When a nanosheet of Bi₂Te₃ (+3% uniaxial strain along a shortest lattice vector, other dimensions held) is calculated with RPBE+D3, the EA is 4.47 eV.

When a nanosheet of Ti₃SSe₅ is calculated with PBE, the EA is 5.62 eV.

When a nanosheet of Sb₂SeTe₂ is calculated with HSEsol (remark: doubtful), the EA is 4.30 eV.

We ran PBE+D4 on a nanosheet of ZnHgBr₄ and found that its EA is 4.78 eV.

We ran PBE on a sheet of HfS2 and found that its EA is 5.09 eV.

When a nanosheet of WMoS₄ is calculated with SCAN, the EA is 4.10 eV.

When a nanosheet of BiSbSe₃ (+2% biaxial strain in its plane) is calculated with HSE06 (remark: doubtful), the EA is 5.10 eV.

We ran PBE+D3(BJ) on a nanosheet of WS₂ and found that its EA is 3.76 eV.

When a nanosheet of TlTeCl is calculated with PBE+D3(BJ), the EA is 5.43 eV.

We ran r2SCAN on a nanosheet of BiBr₃ and found that its EA is 4.15 eV.

We ran LDA on a nanosheet of Ga₄N₃Cl₃ (remark: doubtful) and found that its EA is 4.51 eV.

When a nanosheet of BiSbSTe₂ (+1.5% biaxial strain in its plane) is calculated with PBEsol (remark: doubtful), the EA is 4.65 eV.

When a nanosheet of PbSnO₂ is calculated with PBE0@PBE (remark: doubtful), the EA is 2.58 eV.

We ran HSE06 on a sheet of Sn2SiS6 and found that its EA is 5.11 eV.

We ran LDA on a nanosheet of LiSbBr₄ and found that its EA is 4.83 eV.

We ran PBEsol on a sheet of MnBi2Te4 (+1.5% biaxial strain in its plane) and found that its EA is 4.19 eV.